{"compound": "In5P3S3", "space_group": "Pmm2", "method": "derived from HSE06 and from an estimate of the branch point (r2SCAN+rVV10)", "shifted charge neutrality level (CNL) relative to the CBM [eV]": -0.832}
{"compound": "Ba2CaP2", "space_group": "P21/c", "method": "derived from HSE06 and from an estimate of the branch point (r2SCAN+rVV10)", "shifted charge neutrality level (CNL) relative to the CBM [eV]": -1.017}
{"compound": "ordered In0.75Ga0.25N", "space_group": "Cm", "method": "derived from HSE06 and from an estimate of the branch point (r2SCAN)", "shifted charge neutrality level (CNL) relative to the CBM [eV]": 0.679}
{"compound": "ordered ZnSe0.75S0.25", "space_group": "R3m", "method": "derived from HSE06 and from an estimate of the branch point (r2SCAN)", "shifted charge neutrality level (CNL) relative to the CBM [eV]": -0.971}
{"compound": "InAl2P3", "space_group": "Imm2", "method": "derived from HSE06 and from an estimate of the branch point (r2SCAN+rVV10)", "shifted charge neutrality level (CNL) relative to the CBM [eV]": -1.261}
{"compound": "calcite-type gallium orthoborate", "method": "derived from HSE06 and from an estimate of the branch point (r2SCAN)", "shifted charge neutrality level (CNL) relative to the CBM [eV]": -2.155}
{"compound": "BaGeS3", "space_group": "P21/c", "method": "derived from HSE06 and from an estimate of the branch point (r2SCAN+rVV10)", "shifted charge neutrality level (CNL) relative to the CBM [eV]": -1.584}
{"compound": "ordered MgTe0.5Se0.5", "space_group": "R3m", "method": "derived from HSE06 and from an estimate of the branch point (r2SCAN+rVV10)", "shifted charge neutrality level (CNL) relative to the CBM [eV]": -1.066}
{"compound": "BaSnS3", "space_group": "Pnma", "method": "derived from HSE06 and from an estimate of the branch point (r2SCAN+rVV10)", "shifted charge neutrality level (CNL) relative to the CBM [eV]": -0.275}
{"compound": "ordered MgSiAs0.5P1.5", "space_group": "C2", "method": "derived from HSE06 and from an estimate of the branch point (r2SCAN)", "shifted charge neutrality level (CNL) relative to the CBM [eV]": -1.037}
{"compound": "InGa2N3", "space_group": "Cmc21", "method": "derived from HSE06 and from an estimate of the branch point (r2SCAN+rVV10)", "shifted charge neutrality level (CNL) relative to the CBM [eV]": -0.102}
{"compound": "Ge3Te2Se", "space_group": "P-3m1", "method": "derived from HSE06 and from an estimate of the branch point (r2SCAN+rVV10)", "shifted charge neutrality level (CNL) relative to the CBM [eV]": -0.917}
{"compound": "Ga2GeO5", "space_group": "Pnnm", "method": "derived from HSE06 and from an estimate of the branch point (r2SCAN)", "shifted charge neutrality level (CNL) relative to the CBM [eV]": -0.761}
{"compound": "MgZn2S3", "space_group": "Cmc21", "method": "derived from HSE06 and from an estimate of the branch point (r2SCAN+rVV10)", "shifted charge neutrality level (CNL) relative to the CBM [eV]": -1.731}
{"compound": "calcium zinc oxysulfide (CaZnOS)", "space_group": "P63mc", "method": "derived from HSE06 and from an estimate of the branch point (r2SCAN)", "shifted charge neutrality level (CNL) relative to the CBM [eV]": -1.763}
{"compound": "MgZnS2", "space_group": "I-42d", "method": "derived from HSE06 and from an estimate of the branch point (r2SCAN)", "shifted charge neutrality level (CNL) relative to the CBM [eV]": -1.626}